Simulation summary

PtTe2 (P-3m1) by SG4 -> density of states within about 0.4 eV of the Fermi energy 0.401 states/eV per atom
Mg3FeAl9Si5 (P31m) by r2SCAN meta-GGA -> density of states within about 0.4 eV of the Fermi energy 0.215 states/eV per atom
Nb5Si3 (P63/mcm), Sc substituting for Nb (8-fold site), 1 in 20 by DFT (PBEsol) -> density of states within about 0.4 eV of the Fermi energy 0.748 states/eV per atom
Hf6TiC5N2 (Cm) by optB86b-vdW -> density of states within about 0.4 eV of the Fermi energy 0.196 states/eV per atom
TaW3Se8 (Imm2) by r2SCAN+SOC -> density of states within about 0.4 eV of the Fermi energy 0.248 states/eV per atom
Ti3TaC2 (R-3m) by MN15-L -> density of states within about 0.4 eV of the Fermi energy 0.617 states/eV per atom
Ti2FePt (P4/mmm), Ta incorporated on the Ti sublattice, 1 in 16 by r2SCAN meta-GGA -> density of states within about 0.4 eV of the Fermi energy 0.790 states/eV per atom
TiAl7 (P2/m) by SCAN+rVV10 -> density of states within about 0.4 eV of the Fermi energy 0.450 states/eV per atom